CuMg14NiO16 (Pmmm); r2SCAN meta-GGA; magnetic ordering temperature in the mean-field approximation: 244 K; T_CW: -206 K; magnon energy bandwidth: 70 meV; spin-wave velocity v_sw (maximum): 30 km/s; slowest magnon speed: 8.1 km/s